crystal; case; functional; remark; (+2/+1) charge transition level above the Si VBM [eV]; CTL (+2/+1) depth below the Si CBM [eV]; defect level (+2/+1) above E_V of a-HfO₂ [eV]; energy from the +2/+1 transition level up to the amorphous HfO₂ CBM [eV]; defect level (+2/+1) above E_V of a-SiO₂ [eV]; energy from the +2/+1 transition level up to the amorphous SiO₂ CBM [eV]
O vacancy near the interface of HfO₂/SiO₂ on the Si(001) substrate; 0.4 Å into a-SiO₂ from interface 3, where SiO₂ meets HfO₂ (second interface), neighbours: 2 Hf, 1 Si; HSE06; "one site in one model; a metastable level; not converged with the cell's size; this method missed its lab check"; 0.98; 0.14; 4.20; 1.36; 4.83; 2.64